Formula; Symmetry; Method; Result; measured
NaMoRe2O6; No. 2; DFT (r2SCAN); "calculated density 8.33 g/cm^3; formation energy with respect to competing phases 52 meV atom⁻¹"; -
PrEuTiO4; Pna21; r2SCAN+U; "calculated density 6.93 g/cm^3; formation energy with respect to competing phases 29 meV atom⁻¹"; -
CoNi2Ge2; No. 12; DFT (r2SCAN); "calculated density 8.61 g/cm^3; formation energy with respect to competing phases 26 meV atom⁻¹; cohesive energy E_c 4.54 eV atom⁻¹; density of states at the Fermi level 0.42 per eV per atom"; -
Y2Zn2TaN5; Cm; DFT (r2SCAN); "calculated density 6.95 g/cm^3; formation energy with respect to competing phases 41 meV atom⁻¹"; -
TaCoAs2; No. 62; r2SCAN+rVV10; "calculated density 10.54 g/cm^3; cohesive energy E_c 4.96 eV atom⁻¹; density of states at the Fermi level 0.498 per eV per atom"; -
CaAgCuCl4; No. 8; DFT (r2SCAN); "calculated density 3.52 g/cm^3; formation energy with respect to competing phases 79 meV atom⁻¹; cohesive energy E_c 3.46 eV atom⁻¹"; -
Ni3HfO5; No. 143; r2SCAN+U; "calculated density 7.69 g/cm^3; formation energy with respect to competing phases 70 meV atom⁻¹"; -
MnRh3Sb4; No. 4; r2SCAN+rVV10; "calculated density 9.14 g/cm^3; formation energy with respect to competing phases 80 meV atom⁻¹; cohesive energy E_c 4.45 eV atom⁻¹; density of states at the Fermi level 0.46 per eV per atom"; -
K3MoO5; No. 87; r2SCAN+rVV10; "calculated density 2.86 g/cm^3; formation energy with respect to competing phases 21 meV atom⁻¹; cohesive energy E_c 4.60 eV atom⁻¹"; -
CuO2; No. 61; r2SCAN+U; "calculated density 5.40 g/cm^3; formation energy with respect to competing phases 125 meV atom⁻¹"; -
Cu5C2S; P3; DFT (r2SCAN); "calculated density 6.15 g/cm^3; formation energy with respect to competing phases 76 meV atom⁻¹; cohesive energy E_c 4.71 eV atom⁻¹; density of states at the Fermi level 0.18 per eV per atom"; -
Mo5NiP2; P42; r2SCAN+rVV10; "calculated density 9.01 g/cm^3; formation energy with respect to competing phases 39 meV atom⁻¹; cohesive energy E_c 5.62 eV atom⁻¹; density of states at the Fermi level 0.56 per eV per atom"; -
TlGaSe2; No. 119; r2SCAN+rVV10; "calculated density 6.97 g/cm^3; formation energy with respect to competing phases 46 meV atom⁻¹; cohesive energy E_c 3.33 eV atom⁻¹"; TlGaSe2 (C2/c): density = 6.4 g/cm³
SnSi2O5; No. 5; r2SCAN+rVV10; "calculated density 3.89 g/cm^3; formation energy with respect to competing phases 24 meV atom⁻¹; cohesive energy E_c 6.05 eV atom⁻¹"; -
Cd2AsSe4F; Pnnm; r2SCAN+rVV10; "calculated density 5.42 g/cm^3; formation energy with respect to competing phases 124 meV atom⁻¹; cohesive energy E_c 2.84 eV atom⁻¹"; -
Ni3Pd5Se; No. 38; DFT (r2SCAN); "calculated density 10.04 g/cm^3; formation energy with respect to competing phases 76 meV atom⁻¹; cohesive energy E_c 4.14 eV atom⁻¹; density of states at the Fermi level 0.62 per eV per atom"; -